r²SCAN run on diamond-cubic Ge (Fd3̄m), monovacancy, global-minimum configuration found for each charge state (remark: the spin is unsure) finished: trace of the relaxation volume tensor for q = -2, EF at the VBM = -17.9 Å³, ΔV_rel (q = -2, EF = EC) = -32.8 Å³, lowest (most negative or least positive) strain derivative of the formation energy among defect orientations, (001) biaxial tension, charge state -2, Fermi level at the valence band maximum = 66 meV/%, largest (most positive) strain derivative of the formation energy among defect orientations, (001) biaxial tension, charge state -2, Fermi level at the valence band maximum = 181 meV/%, rate of change of the formation energy with uniaxial-stress tensile strain along [110], q = -2, Fermi energy at the valence band edge, lowest value over orientations = 32 meV/%, max ∂E_form/∂ε for [110] uniaxial stress, tension positive, maximum taken over orientations, charge state q = -2, εF = VBM = 89 meV/%
optB88-vdW//rev-vdW-DF2 run on an adlayer of MoCp on Mo/Si-terminated tetragonal MoSi2(110), 1.25 nm² cell (remark: not checked against measurements) finished: E_f per adsorbate at 0.8 nm⁻² (average, referenced to Mo(s), CH₄(g) and H₂(g)) = 4.93 eV, E_f per adsorbate at 2.4 nm⁻² (average, referenced to Mo(s), CH₄(g) and H₂(g)) = 4.63 eV, E_f per adsorbate at 4.8 nm⁻² (average, referenced to Mo(s), CH₄(g) and H₂(g)) = 5.67 eV, E_f per adsorbate at 5.6 nm⁻² (average, referenced to Mo(s), CH₄(g) and H₂(g)) = 6.06 eV
r²SCAN+rVV10 run on β-Si₃N₄(0001) with 6.0 Si-H/nm² and 6.0 NH/nm², HfCl4 adsorbed, lateral cell area: 1.50 nm² finished: difference in cell dipole moment, after minus before adsorption (positive if its positive end points outward) = -0.42 e Å, zero-point vibrational energy correction to E_ads = 0.00 eV, entropy change on adsorption (harmonic approximation, 250 °C, 1 bar) = -162 J/(mol K)
transition-state theory on r²SCAN+rVV10 run on α-cristobalite SiO2(101) with 4.9 NH2 per nm², reaction N-H* + SiCl4 → N-SiCl3* + HCl (first ligand exchange), 1.63 nm² cell (remark: this method missed its lab check on barriers; the surface is metastable, as it has a lower form) finished: log10(k/s⁻¹) from the adsorbed state at 300 °C = 10.8, log10(k/s⁻¹) from the adsorbed state at 400 °C = 11.1
DD-PBE0 run on F on O's site in amorphous In-Ga-Zn oxide (In:Ga:Zn = 1:1:2), at an O site originally bonded to Ga at 1.86 Å, Ga at 1.88 Å, Zn at 1.99 Å (remark: a learned potential made the glass; not checked against measurements; one site in one model; the ion has left its site, so it's more like an interstitial near a neutral vacancy; includes a lasting rearrangement of the glass) finished: (+/-) thermodynamic transition level below the conduction band edge = -0.21 eV
r²SCAN run on Cu impurity in a Σ3 [11̄0](112) symmetric tilt boundary of FCC Ir, solute in place of Ir, solute density per area 1.38 nm⁻² finished: d_min(Cu-Ir) = 2.67 Å, Bader charge qB of the Cu impurity = 0.39 e, additional expansion perpendicular to the boundary plane vs. the clean boundary = -0.02 Å
HSE run on rocksalt MgO, fluorine–fluorine defect pair (F(O)–F(O)), global-minimum configuration found for each charge state (remark: the pair may not be bound; not checked against measurements) finished: P_min (q = +2, EF at VBM), lowest principal value of the elastic dipole tensor Pij (P > 0 for expansion) = 5.5 eV, intermediate principal component of the defect elastic dipole in charge state +2, Fermi energy at the valence-band maximum, positive for a defect that expands the host = 6.0 eV, largest elastic dipole eigenvalue at charge +2, Fermi energy at the valence-band maximum (positive if the lattice expands) = 6.4 eV
HSE06 ΔSCF on r²SCAN geometries run on corundum (Al₂O₃), germanium–oxygen defect pair (Ge(Al)–Oᵢ), charge -1, atom: Ge with 7 O at 1.86 to 2.27 Å, part of the defect (remark: such values missed their lab check) finished: Ge 2p XPS chemical shift vs. Ge on the Al site (q = +1) = -0.89 eV